Calculated properties

According to r2SCAN+rVV10, the reaction W-O + H2 → W-H + H-O of one molecule with one W-O bond in WO3 (amorphous) (at one 1.7 Å bond picked for a low product, with the attacked W bonded to 4 O, and the leaving O to 1 W, in the product) (remark: a learned potential made the glass; other bonds change too; its cells are open ones, with large voids; reducing the cations instead may be far more favourable; the attacked bond doesn't fully break) has a distance from the attacked W to the leaving O of 1.82 Å, a distance from the attacked W to the molecule's attacking H of 1.70 Å, a distance from the molecule's attacking H to the transferred H of 2.75 Å and a distance from the leaving O to the transferred H of 1.00 Å.